tetragonal (P42/nmc) HfO2 with Ba on 3.12% of the cation sites and compensating vacancies on 1.56% of the O sites, clamped to the polar phase's (001) plane at -2% biaxial strain, in its own lowest orientation, one quasi-random Hf31BaO63 cell by r²SCAN (remark: not checked against measurements; the tetragonal cell is distorted, and is tetragonal only on average) -> shortest edge of the pseudocubic cell 4.932 Å, middle edge of the pseudocubic cell 5.164 Å, longest edge of the pseudocubic cell 5.184 Å
clean alpha-Al2O3 (0001), ordered monolayer of the phosphonic acid C12H11O3P (R-PO(OH)2 → RPO3H* + H*, R = biphenyl-4-yl, H* on a surface anion), surface density 3.41 molecules per nm², 2 in each cell by rev-vdW-DF2 (remark: this kind of calculation missed its lab check; such changes were mostly too negative; protons moved, so the layer isn't quite the equation's product; includes a rearrangement of the surface) -> change in work function on coating (the step in the vacuum level, with no band bending) -1.21 eV
HfSiO4 [I41/amd], vacancy of Hf, charge +1, spin 1/2, about C1 symmetry, nucleus: Si with 4 O at 1.60 to 1.70 Å, 1.7 Å from the atom with the most spin by PBEsol on HSE06 geometries (remark: the state is in doubt) -> net spin on the atom (in its Voronoi cell) -0.006 electrons
gas-phase reaction SeH(SH) → Se + H2S by ωB97M(2)//PBE0-D3(BJ) (remark: not checked against measurements; the saddle lies below the separated products; the products need a change of spin) -> activation enthalpy at 298 K (one step) 161.8 kJ/mol
beta-Ga2O3 [C2/m], N on O's site, charge +2, spin 1/2, on the O site with 3 Ga at a mean 1.91 Å, about C1 symmetry, nucleus: O with 3 Ga at 1.82 to 1.94 Å, 2.84 Å from the atom with the most spin by HSE06 -> isotropic ¹⁷O hyperfine coupling a -6.20 MHz, axial ¹⁷O hyperfine coupling b (A∥ = a + 2b) -3.38 MHz, quadrupole coupling eQVzz/h of ¹⁷O 6.64 MHz, field-gradient asymmetry η 0.06, net spin on the atom (in its Voronoi cell) 0.018 electrons, net s spin on the atom (in its PAW sphere) 0.001 electrons
amorphous In-Ga-Zn oxide (In:Ga:Zn = 1:1:4), O atom (neighbours Zn at 1.96 Å (which has 4 O), In at 2.07 Å (5 O), In at 2.08 Å (5 O)), defect-free, quenched sample 4, 1 eV broadening, energy scale calibrated to ZnO's measured peak by r²SCAN with a full core hole (remark: such values missed their lab check; a learned potential made the glass) -> onset of the O K-edge absorption (where the cross-section reaches 0.25 Mb) 531.26 eV, centroid of the O K-edge absorption (over 528 to 548 eV) 538.11 eV, peak energy of the O K-edge absorption (1st of 4 peaks) 532.8 eV, peak energy of the O K-edge absorption (2nd of 4 peaks) 534.9 eV, peak energy of the O K-edge absorption (3rd of 4 peaks) 539.6 eV, peak energy of the O K-edge absorption (4th of 4 peaks) 544.2 eV
the reaction CH2C* → CH2* + C* on Si-terminated MnP-type RhSi(011) (axes b < a < c) by r²SCAN+rVV10//rev-vdW-DF2 (remark: not checked against measurements) -> reaction energy (each species adsorbed separately) 1.04 eV
amorphous HfO2 with 6.7 OH per nm², reaction O-H* + MoCl5 → O-MoCl4* + HCl at a full inhibitor layer of ethanol (bound by EtOH + OH* → C2H5O* + H2O; 5.9 per nm²), 1.19 nm² cell, gas at 10 Pa by transition-state theory on rev-vdW-DF2//r²SCAN+rVV10 (remark: not checked against measurements; from a constrained structure, not a true saddle; one patch of a glass that a learned potential made; with estimated vibrations) -> Arrhenius activation energy of the reaction from the adsorbed state (400 °C) 1.09 eV, log10 of the rate constant of the reaction from the adsorbed state in s⁻¹ (400 °C) 2.5, log10 of the reaction probability per collision (400 °C) -10.5